Computed values

With r2SCAN+rVV10, we obtain for H substitutional at the Te site of freestanding single-layer 2H-MoTe₂ a thermodynamically stable charge state with the Fermi level at mid-gap of 0.00 e. With RPBE//r2SCAN+rVV10, we obtain for the reaction PH3(g) → PH2* + H* (dissociative adsorption) at the two atoms of one dimer (bare Si and bare Si) on clean Si(001)-2×1, with one P atom just under the site (2.36 nm² cell) (remark: not checked against measurements; the adsorbed state is at another site) an adsorption energy before reaction, E(adsorbed) − E(separated) of -0.70 eV. Calculations on a short-circuited WN(0001)/AlN(0001)/WN(0001) capacitor with a wurtzite film and W-terminated electrodes (thickness = 8 cation planes, misfit strain applied to the NiAs-type WN electrodes, abrupt interfaces and a single domain assumed) with r2SCAN+rVV10 (remark: not checked against measurements) yield an out-of-plane electric field E_film (negative if opposed to the polarization P) of 4.2 MV/cm. With ωB97M-V/SMD//B3LYP-D4 with no outer waters, we obtain for aqueous [CoCl4(OH)]²⁻ (trigonal bipyramidal, quintet) a HOMO energy level (E_HOMO) of -9.139 eV, a LUMO level (possibly a diffuse orbital) of -1.361 eV, a ΔG_solv (implicit solvent) of -714.5 kJ mol⁻¹ and a dipole moment in the center-of-mass frame of 1.24 D. With transition-state theory on optB88-vdW//r2SCAN+rVV10 (no better than guessing on published processes), we obtain for the initial uptake of (cyclopentadienyl)tris(dimethylamido)hafnium after the inhibitor benzenethiol (100 Pa; a layer with a one-molecule gap in each cell wherever it stays) on Cu(111) (clean) vs. a-SiO₂ (4.1 OH nm⁻²) (precursor pressure of 10 Pa) (remark: r2SCAN+rVV10 missed its lab check on sticking probabilities; first steps on ideal surfaces, not a film's selectivity; one patch of a glass that a learned potential made; the limits are for a further step that takes 1 s or no time; the slab has a lower form; this approach missed its lab check on selectivity; uptake on Cu(111) is rough) a log10 uptake-rate ratio, Cu(111) over SiO₂, at 150 °C (lower bound) of -28.4, a log10 uptake-rate ratio, Cu(111) over SiO₂, at 250 °C (lower bound) of -24.2, an upper limit of log10 of the uptake rate on Cu(111) over that on SiO₂ at 150 °C of -17.8 and an upper limit of log10 of the uptake rate on Cu(111) over that on SiO₂ at 250 °C of -15.6. With LDA, we obtain for polar orthorhombic (Pca21) Hf0.5Zr0.5O2 with Si on 6.25% of the cation sites ((001) film at -2% biaxial strain, one quasi-random Hf15Zr15Si2O64 cell) (remark: not checked against measurements) a mean static dielectric constant at fixed strain of 24.3, a static dielectric constant perpendicular to the film plane at constant strain of 28.8, an ε∞ (mean) of 5.25, a static dielectric tensor component ε11 at fixed strain, with 1 along the long axis a of 18.8, an εb at fixed strain (static) of 25.2 and a static dielectric constant along the polar c axis at fixed strain of 28.8. With ωB97M-V/C-PCM//B3LYP-D4, we obtain for the cleavage of the Si–O bond by aqueous HF₂⁻ in the Si(OSiH₃)₃-OH cluster model of SiO₂ (3 extra explicit H2O, [etchant] = 1 M, associative pathway) (remark: this method missed its lab check; the change with temperature is unreliable) a log₁₀(k_TST/s⁻¹) per bond (80 °C, [etchant] = 1 M) of 3.4. With rev-vdW-DF2//r2SCAN+rVV10, we obtain for EtSH adsorbed on bare amorphous InGaZnO4 (molecular adsorption, coverage 0.86 nm⁻²) (remark: not checked against measurements; one small patch, and a learned potential made the glass; at best metastable, as a reacted form is lower in r2SCAN+rVV10) an Ead (negative values indicate attraction to the surface) of -1.02 eV. With r2SCAN+rVV10, we obtain for ZrCp(NMe2)3 adsorbed on bare Co(0001) (coverage 0.68 per nm², intact) a total Bader charge summed over the adsorbate atoms, net of nuclear charge of -0.10 e, a ΔWF on adsorption of -1.55 eV and an unsigned net spin moment of the adsorbate by Hirshfeld population analysis of 0.33 μ_B. Calculations on a C atom (in a molecule with no bond to the surface; bonded to 3 H and C) of intact adsorbed BuOH on hydroxylated α-cristobalite SiO₂(101) (single silanols, 4.9 OH/nm²) (surface concentration Γ = 0.61 nm⁻²) with HSE06 ΔSCF on r2SCAN+rVV10 geometries (remark: not checked against measurements) yield a core-level C 1s binding-energy shift (relative to C bonded to 3 H and C in gaseous BuOH) of -0.15 eV. With ωB97M-V//ωB97X-D3(BJ), we obtain for the gas-phase dissociative electron attachment e⁻ + TaCl4(OPh) → TaCl3(OPh) + Cl⁻ (remark: not checked against measurements) a thermodynamic threshold energy at 0 K of 0.22 eV. Calculations on the reaction GeH4(g) + H* → GeH3* + H2(g) (exchange with a surface group; the molecule's Ge atom gives one of its own H atoms to the leaving group, and takes the surface's) at a surface Ge atom on H/Ge(001)-(2×1) (surface cell area 2.56 nm²) with transition-state theory on rev-vdW-DF2//r2SCAN+rVV10 (remark: not checked against measurements; a lower path may exist) yield a log10 of the reaction rate per free site in s⁻¹ from the gas at 1 Torr and 300 °C of -10.6, a log10 of the reaction rate per free site in s⁻¹ from the gas at 1 Torr and 400 °C of -8.2, a log10 of the reaction rate per free site in s⁻¹ from the gas at 1 Torr and 500 °C of -6.5 and a log10 of the rate constant in s⁻¹ from the adsorbed state at 300 °C of -2.7. Calculations on the gas-phase oxidative addition of CH₃CH₂I to Ni(CO)₃ to form Ni(C₂H₅)I(CO)₃ with PW6B95-D3(BJ)//ωB97X-D3(BJ) (remark: the same calculation in ωB97M-V missed its lab check on transition metals' reaction enthalpies; the path may end in a higher isomer of the product) yield an enthalpy of reaction at 298 K of -4.8 kJ mol⁻¹. Calculations on the ligand transfer F* + Zn(CH3)2 → CH3* + ZnF(CH3), which hands CH3 to a top Hf atom (originally bonded to 5 F and 1 O) on amorphous HfO2 with 6.7 F per nm² (1.19 nm² cell) with r2SCAN+rVV10 (remark: one patch of a glass that a learned potential made; the surface is metastable, as it has a lower form) yield a r(C–Hf) for the newly formed bond, product of 2.19 Å. With RPBE on rescaled r2SCAN geometries, we obtain for cleavage fracture along a (111) sheet of N_i defects in Rh (metallic rhodium) (space group Fm-3m, No. 225) (nitrogen sheet concentration 4.0/nm², equivalent to 1 in every 4 primitive planar cells, neutral supercell, split at an interlayer distance of 2.19 Å) (remark: not checked against measurements; may be of another magnetic state) a rigid ΔW_sep per N atom (doped minus pure crystal) of -1.76 eV, a σ_max of the rigid traction–separation curve (estimated at the r²SCAN peak position) of 24.8 GPa and a relative change in cohesive strength vs. the pure crystal (estimated at the r2SCAN peak-stress separation) of -16.6 %. With transition-state theory on rev-vdW-DF2//r2SCAN+rVV10, we obtain for the reaction Hf(NMe2)4 → C8H23HfN4* + H* (by C-H scission; Hf(NMe2)4 = tetrakis(dimethylamido)hafnium) at a full inhibitor layer of hexanethiol (bound by HexSH → C6H13S* + ½ H2; 6.1 per nm²), less one molecule per cell, on bare Cu(111) (1.48 nm² cell, gas at 10 Pa) (remark: not checked against measurements; a structure isn't fully relaxed; a surface atom is drawn up, over an unknown barrier; from a constrained structure, not a true saddle; includes a rearrangement of the surface; the inhibitors move aside, over an unknown barrier; with estimated vibrations) an activation energy for reaction out of the adsorbed state from the Arrhenius equation at 250 °C of 3.13 eV, a lg(k/s⁻¹) for the reaction starting from the adsorbed state, 250 °C of -20.3 and a lg of the reactive collision probability at the surface at 250 °C of -35.5.